DFT results

With SCAN, we obtain for RaBi$_{2}$O$_{6}$ (radium bismuth oxide) (P-31m) a harmonic average of the effective mass of holes over crystal directions of 1.827 m_e. With r2SCAN meta-GGA, we obtain for Ca$_{4}$SbSe$_{2}$Cl (I4/mmm) (remark: doubtful) a harmonic average of the effective mass of holes over crystal directions of 0.479 m_e. With DFT-LDA, we obtain for C$_{7}$H$_{6}$Cl$_{4}$N$_{2}$O$_{2}$ (Cc) (at 4 GPa) a harmonic average of the effective mass of holes over crystal directions of 5.095 m_e. Calculations on BiGa$_{2}$AlN$_{4}$ (bismuth gallium aluminum nitride) (Aem2) with revTPSS (remark: doubtful: the gap is so narrow that the bands may be inverted) yield a harmonic average of the effective mass of holes over crystal directions of 1.313 m_e. With r2SCAN meta-GGA, we obtain for BeZn3TeS3 (Ima2) a harmonic average of the effective mass of holes over crystal directions of 0.347 m_e, a median energy of optical transitions of 6.273 eV and an energy difference ΔE with respect to the R3m ordered configuration of 8.536 meV per atom. Calculations on BaLu$_{2}$O$_{4}$ (barium lutetium oxide) (Fd-3m) with r2SCAN meta-GGA yield a harmonic average of the effective mass of holes over crystal directions of 1.428 m_e. With MGGAC, we obtain for C$_{2}$ClNO (P-1) (at 0.5 GPa) (remark: doubtful) a harmonic average of the effective mass of holes over crystal directions of 5.060 m_e. With BEEF-vdW, we obtain for Rb2AgAuCl5F (Fmm2) a harmonic average of the effective mass of holes over crystal directions of 0.649 m_e.